Q: What does LDA give for Ba2TiRuO6 in P4/mmm?
A: The volume is 12.1 Å³/atom.

Task: estimate the PBEsol result for a Ta atom occupying a Ti lattice site (Ta_{Ti}) in ilmenite-type nickel(II) titanate (substituted fraction x = 1/8).
Answer: lattice constant a 5.027 Å, lattice constant c 13.63 Å, mean distance from the doped site to its 6 nearest neighbours 1.998 Å and change in volume per atom 1.398 %

Task: estimate the PBE result for rock-salt nickel(II) oxide (remark: not the ground state; doubtful).
Answer: lattice constant a 4.162 Å, mean distance to the nearest neighbour 2.081 Å and shortest distance between two atoms 2.081 Å
In experiments on it, a = 4.177 Å (rock salt, 299 K, X-ray diffraction).

Q: What does LDA give for a (10-10) film of Ru (about 12 Å thick, with Cu for the outermost Ru)?
A: The calculated band gap is 0.00 eV.

Q: What does LDA give for the (001) surface of Hf2Cd in I4/mmm (20.6 Å film)?
A: The density of states within about 0.2 eV of the Fermi level is 1.021 states/eV per atom.

Q: What does r2SCANh give for CaAuAs in P6₃/mmc?
A: The calculated widest gap near the Fermi level is 0.239 eV and the calculated gap between filled and empty levels is 0.239 eV.

Task: estimate the PW91 result for GaB₃Sb₂P₂ in Cmm2 (remark: doubtful: it includes the strain energy of another functional's geometry).
Answer: energy of mixing from GaB3P4 and GaB3Sb4 in the P-43m structure 111.8 meV/atom

Q: What does PBE give for the rock-salt zinc oxide(0 0 1) surface in Fm3̄m (4.3 Å thick film)?
A: The ionization energy is 5.17 eV.
In experiments on ZnO (P63mc), the ionisation energy is 7.47 eV.

Q: What does rSCAN give for a (0001) film of MgAl2 (about 7 Å thick ({111} on the underlying cubic axes)) (remark: doubtful)?
A: The density of states within about 0.2 eV of the Fermi level is 0.572 states/eV per atom.

Q: What does PBEsol give for the TiMoSi₂(0 1 0) surface in P2₁/m (4.0 Å thick film)?
A: The mean distance to the nearest neighbour is 2.511 Å, the distance between the film's outermost nuclei is 2.909 Å and the shortest distance between two atoms is 2.491 Å.

Task: estimate the PBEsol result for neutral Al on the Ta site (Al_{Ta}) in TaAl in P4/mmm (32-atom supercell).
Answer: density of states within about 0.4 eV of the Fermi level 0.452 states/eV per atom

Task: estimate the PBE result for a (11-20) film of Ca2N (about 9 Å thick).
Answer: density of states within about 0.2 eV of the Fermi level 0.342 states/eV per atom

Q: What does PBE+D2 give for N substituting for O (site 4 of 4) in GeSi3O8 in P2/m (6.25% N)?
A: The net spin moment of the cell is 1 μB and the largest spin moment on one atom is 0.564 μB.

Q: What does vdW-DF-C09 give for a nanosheet of hafnium ditelluride (HfTe₂) in P6₃mc (2-layer-thick film)?
A: The density of states within about 0.2 eV of the Fermi level is 0.273 states/eV per atom.

Task: estimate the PBE result for the Ga₂NP(112̄0) surface in P3m1 (3.6 Å thick film).
Answer: electron affinity 3.15 eV

Task: estimate the r2SCAN result for a neutral Si monovacancy (V_{Si}) in sodium metasilicate (Na₂SiO₃) in Cm (36-atom supercell).
Answer: net spin moment of the cell 2 μB and largest spin moment on one atom 0.867 μB